DFT results

With r²SCAN on r²SCAN+rVV10 geometries, we obtain for a surface Zn atom (bonded to 3 O, and to Cl of the adsorbate; 1.6 Å below the adsorbate-free surface's top heavy atom) beside reacted SiMe3Cl (split into C3H10OSi (with OH from the slab, with no bond to the surface) and Cl (on Zn)) on hydroxylated w-ZnO(10-10), 3.0 OH_t + 3.0 OH_b + 3.0 H2O per nm² (adsorbed at a surface density of 0.75 × 10¹⁴ per cm²) (remark: other products may be lower) a Bader charge on Zn in the ground state of 1.25 e and a net Bader charge of the core-ionized zinc atom, core-hole charge included of 1.83 e.